Computed values

β-Si3N4 [P63/m], C on Si's site, charge -2, C relaxed off the site by r²SCAN → off-center displacement of C 0.90 Å
O3 on acac-precovered Ru(0001) (1.9 acac/nm²), 1.59 nm² cell, acac: acetylacetonate by RPBE//rev-vdW-DF2 (remark: the same calculation in rev-vdW-DF2 missed its lab check on clean surfaces; includes a transfer of charge that depends on the cell, and is probably overstated; an adsorbed state may be short-lived; only a state on top of the layer, and a chemisorbed one may have been missed; it may split as it lands) → adsorbate binding energy (negative = attractive) -0.39 eV
cubic Si [Fd-3m], perfect 0° (screw) dislocation, Burgers vector b = 1/2⟨110⟩, ξ = ⟨110⟩, lowest-energy core configuration among those tried, dipole supercell, d_core–core = 19 Å by r²SCAN (remark: not checked against measurements) → minimum bond angle at the core 87 °, widest bond angle at the dislocation core 127 °, minimum relative change in atomic Voronoi volume at the dislocation core, relative to bulk -4.1 %, upper limit of the per-atom Voronoi volume change with respect to the perfect crystal, core region 8.1 %
gaseous Lu(OH)2, name: dihydroxolutetium by PBE0-D3(BJ)//ωB97X-D3(BJ) (remark: not checked against measurements) → vertical IP 6.21 eV, adiabatic ionization energy 6.11 eV, vertical electron affinity (VEA) 0.76 eV, adiabatic electron affinity (EA_a) 0.82 eV, vertical electron detachment energy of the anion 0.84 eV
Rb2Au3Tl [Pmma], r2SCAN structure, axes a < b < c by r²SCAN+SOC → mean Fermi velocity v_F 5.38 ×10⁵ m/s
theta-Al2O3 [C2/m], vacancy of Al, in its lowest form at each charge by HSE06 (remark: the supercell may bias an open shell's anisotropy; not checked against measurements) → change in defect formation energy at -1.5% volumetric strain under hydrostatic deformation, charge state -1, Fermi level at the VBM -55 meV, change in defect formation energy at +1.5% volumetric strain under hydrostatic deformation, charge state -1, Fermi level at the VBM 41 meV, ΔE_form (-2% biaxial strain, (001) plane, q = -1, E_F at VBM) -341 meV, ΔE_form (+2% biaxial strain, (001) plane, q = -1, E_F at VBM) 321 meV, change in defect formation energy at -1% strain under uniaxial stress along [100], charge state -1, Fermi level at the VBM -6 meV, change in defect formation energy at +1% strain under uniaxial stress along [100], charge state -1, Fermi level at the VBM 10 meV
Ni/Si-terminated NiSi(111) with H in a subsurface interstitial position, axes b < a < c, the most weakly bound atom of an adsorbed layer of 10.4 H atoms/nm² (8 per cell), with the others left on the surface, most stable site up to 2.15 Å deep by r²SCAN+rVV10 on rescaled rev-vdW-DF2 geometries (remark: the same calculation in rev-vdW-DF2 missed its lab check on pure metals; reference state: metastable, as a structure with two adatoms bonded lies lower) → relative energy vs. surface H 0.51 eV
overall ALD reaction Mo(CH2CHCHCH2)3(g) + 6 N2H4(g) → Mo(s) + 12 HCN(g) + 15 H2(g) by RPBE//rev-vdW-DF2 (remark: this method missed its lab check, putting depositions too far uphill) → ZPE-uncorrected reaction energy (electronic energies only) 10.45 eV, reaction free energy at 200 °C with each gas at 1 bar -6.98 eV, reaction free energy at 300 °C with each gas at 1 bar -9.79 eV, reaction free energy at 400 °C with each gas at 1 bar -12.63 eV
dissociative electron ionisation of isolated SnH3(NiPr2) (products: SnH3, rearranged NiPr2⁺, 2 e⁻) by B2GP-PLYP-D3(BJ)//ωB97X-D3(BJ) (remark: not checked against measurements) → thermodynamic threshold (T = 0 K) 7.62 eV
reaction Ir(cyclo[CCH2CH2CHCHCH2CH2CH])(EtCp)* → Ir(EtCp)* + cyclo[CCH2CH2CHCHCH2CH2CH]* on Ir(211) by RPBE//rev-vdW-DF2 (remark: this method puts whole depositions too far uphill) → Δ_rE for separately adsorbed species -0.86 eV
gas-phase dissociative ionization e⁻ + GeCl2(OtBu) → GeCl(OtBu) + Cl⁺ + 2 e⁻ by ωB97M-V//ωB97X-D3(BJ) (remark: not checked against measurements) → thermodynamic threshold (T = 0 K) 14.84 eV
the gas-phase reaction Zn(CH2tBu)Cl → ZnCl + CH2tBu by PBE0-D3(BJ) (remark: the same calculation in ωB97M-V missed its lab check) → bond dissociation enthalpy (BDE) at 298 K 288.9 kJ/mol, entropy change of the reaction at 298 K and 1 bar 178 J/(mol K)
unimolecular decomposition AlH2F⁻ → H + AlHF⁻ in vacuum by ωB97M-V//ωB97X-D3(BJ) (remark: not checked against measurements) → energy change on dissociation at 0 K 2.48 eV
pseudomorphic rhenium on a bare ZrN (100) surface, 1 ML by r²SCAN+rVV10 → E_vac − E_F 3.97 eV, shortest distance between the first layer and substrate N atoms 1.98 Å, mean Bader charge per first-layer atom -0.25 e, absolute value of the Hirshfeld-projected spin moment per atom, top layer 0.00 Bohr magnetons, d-band center of the top layer relative to the Fermi level -0.33 eV
amorphous InGaZnO4, Ga atom (bonded to 4 O; 3.35 Å from the defect) at an O vacancy (charge +2; the missing O was bonded to 2 In and 1 Zn; nearest metals In at 1.9 Å, In at 2.3 Å, Zn at 2.4 Å, Ga at 3.4 Å and Ga at 3.5 Å) by r²SCAN (remark: not checked against measurements; a learned potential made the glass; includes a lasting rearrangement of the glass; without the cell's charged background, about 0.2 eV higher per unit of positive charge; with the core hole its sign may differ) → initial-state Ga 1s core-level binding energy shift relative to the Ga average in the defect-free film -0.14 eV, Ga 1s binding energy shift in the initial-state approximation, relative to the same atom without the defect -0.09 eV
freestanding (101)-oriented HfO2 thin film 8 cation layers thick, cut from the ferroelectric orthorhombic Pca2_1 phase, c-axis polarization, substitution of 2 F for one O on both sides of the slab (2 per side, cell area 36 Å²) by r²SCAN+rVV10 (remark: not checked against measurements; it may have no barrier to the lower form; only metastable; the k-mesh can miss a band edge) → ionisation potential at the positive polar surface 8.07 eV, ionization energy (IE) at the face with negative polarization charge 9.70 eV, electron affinity χ of the positively poled surface 4.11 eV, χ (P⁻ surface) 5.75 eV, calculated E_gap (counting any surface states) 3.96 eV
the gas-phase dissociative ionization e⁻ + Se(iPr)2 → Se(iPr)⁺ + iPr + 2 e⁻ by ωB97M-V//ωB97X-D3(BJ) (remark: not checked against measurements) → thermodynamic threshold (T = 0 K) 11.04 eV
SiCl3OC(CH3)(CHC(CH3)(O)) on the Si-termination of CoSi2(111) by rev-vdW-DF2 (remark: this method missed its lab check on binding energies; a lower, chelated state may have been missed) → harmonic ΔG_ads at 200 °C, 10 Pa 0.29 eV, harmonic ΔG_ads at 300 °C, 10 Pa 0.61 eV, harmonic ΔG_ads at 400 °C, 10 Pa 0.92 eV
intermediate in the gas-phase exchange of ligands between MoCl4 and AlH3 to give MoHCl3 and AlH2Cl, spin multiplicity 3, containing both old and new bonds by ωB97X-D3(BJ) → r_Al–Cl (bond formed during the reaction) 2.20 Å, MBO(Al–Cl) for the bond formed during the reaction 0.78
antipolar orthorhombic (Pbca) Hf0.5Zr0.5O2 with Cd on 3.12% of the cation sites and compensating vacancies on 1.56% of the O sites, stress-free, one quasi-random Zr16Hf15CdO63 cell by LDA (remark: not checked against measurements) → pseudocubic short-axis length 4.968 Å, second-longest pseudocubic lattice parameter 5.036 Å, largest of the three pseudocubic cell lengths 5.197 Å
pristine W(110), reaction Ru(EtCp)(NC4H4) → C11H12NRu* + H* (by C-H scission; Ru(EtCp)(NC4H4) = (ethylcyclopentadienyl)(pyrrolyl)ruthenium), 1.13 nm² of surface per supercell by rev-vdW-DF2//r²SCAN+rVV10 (remark: r2SCAN+rVV10 missed its lab check on barriers; crowded by its periodic images; the adsorbed molecule has a nearly broken bond) → reaction barrier from the adsorbed state 1.32 eV
O-for-S substitution in a freestanding 1T-phase SnS2 monolayer by HSE06 → favoured charge state q for E_F in the middle of the gap 0.00 e, q of the only stable charge state 0.00 e
H-covered Si(110), reaction H* + H* → H2(g) (recombinative desorption) at two bonded surface atoms (Ge-H and Ge-H), 1.25 nm² cell by HSE06-D3(BJ)//r²SCAN+rVV10 with a ωB97M-V cluster correction (remark: r2SCAN+rVV10 missed its lab check on barriers; a higher saddle may lie on the way; other bonds change too; the surface rearranged as it relaxed) → activation energy 2.69 eV, backward barrier from the adsorbed products 1.18 eV
Ti on free-standing 1L h-BN with a single-ring hexavacancy by rev-vdW-DF2 on r²SCAN+rVV10 geometries (remark: the same calculation in r2SCAN+rVV10 missed its lab check) → binding energy at the most stable site, relative to the free atom (positive = bound) 6.86 eV, ΔE_min (ref. adatom on pristine sheet) -5.95 eV
4H-SiC [P63mc], interstitial C next to interstitial F, 4H polytype, charge -2, spin 1/2, about Cs symmetry, nucleus: Si with 5 C at 1.90 to 1.93 Å, 1.93 Å from the atom with the most spin by DD-PBE0 on HSE06 geometries → atomic spin population (Voronoi partitioning) 0.062 electrons
fluorinated β-Ga2O3(010), with 2.9 terminal F and 8.7 bridging F per nm², surface Ga atom (bonded to 5 O and F; 2.9 Å below the surface's top heavy atom; one of 4 alike) by PBEsol ΔSCF on r²SCAN+rVV10 geometries (remark: its lab check passed, but had no case like this; the surface is metastable, as it has a lower form) → XPS chemical shift of Ga 2p3/2 from the substrate component 0.06 eV
quartz (O2Si) [P3221], B_Si-Ga_Si pair, charge -1, spin 1/2, about C1 symmetry, nucleus: Si with 4 O at 1.60 to 1.62 Å, 3.56 Å from the atom with the most spin by PBEsol on HSE06 geometries (remark: the isotropic part lacks core polarization) → A_iso(²⁹Si) 5.73 MHz, ²⁹Si anisotropic hyperfine parameter b (with A∥ = a + 2b) -0.56 MHz
amorphous 2:1:3 indium-gallium-zinc oxide, In atom (neighbours O at 2.15, 2.20, 2.20 and 2.30 Å; nearest metal Zn at 2.64 Å; 3.83 Å from the defect) with the most spin in its sphere at an O vacancy (charge +1; the missing O was bonded to 3 In and 1 Zn; nearest metals In at 2.3 Å, In at 2.4 Å, Zn at 2.5 Å, In at 2.8 Å and Ga at 3.0 Å) by r²SCAN (remark: not checked against measurements; a learned potential made the glass; this method's Ga and In couplings were 30 to 70% too small in two measured radicals; the isotropic part lacks core polarization; this form is never the stable one in HSE06) → isotropic hyperfine interaction with the indium-115 nucleus 4747 MHz, principal hyperfine parameter A_ii of ¹¹⁵In (smallest in magnitude) 4644 MHz, ¹¹⁵In hyperfine coupling tensor principal component (intermediate in magnitude) 4646 MHz, principal ¹¹⁵In hyperfine coupling constant of greatest magnitude 4952 MHz
NaCl-type GaN with 4.17% Ca and 2.08% Ta substitution on the cation sublattice, 0 GPa, Ga45Ca2TaN48 quasirandom supercell, single configuration by LDA (remark: the same calculation in r2SCAN+rVV10 missed its lab check) → total energy relative to the wurtzite structure 746.8 meV per formula unit
a 5-layer stack of MoS2 in AbA BcB CbC BcB CbC stacking, sites lettered from the bottom, anions in capitals by optB86b-vdW (remark: not checked against measurements) → electrostatic potential offset of layer 2 relative to layer 1 (averaged over each layer's atoms, layers labelled from the bottom) -49.2 mV, electrostatic potential offset of layer 3 relative to layer 2 (averaged over each layer's atoms, layers labelled from the bottom) -1.2 mV, electrostatic potential offset of layer 4 relative to layer 3 (averaged over each layer's atoms, layers labelled from the bottom) -0.1 mV, electrostatic potential offset of layer 5 relative to layer 4 (averaged over each layer's atoms, layers labelled from the bottom) -7.7 mV
near-interface O vacancy with incorporated H in the HfO2/Si(001) stack, 0.3 Å into the amorphous HfO2 from interface 1, the upper (001) face of Si against HfO2 by HSE06 (remark: one site in one model; the passivant doesn't stay bonded at the defect; includes a wider rearrangement of the stack; its depth differs with its charge; this method missed its lab check) → thermodynamic transition level ε(+3/+1) relative to the Si valence band maximum 0.83 eV
the gas-phase ligand exchange ZrCl4 + Si2H6 → ZrHCl3 + SiH3SiH2Cl by r²SCAN-D4//ωB97X-D3(BJ) (remark: not checked against measurements) → ΔH of reaction at 298 K 121.2 kJ/mol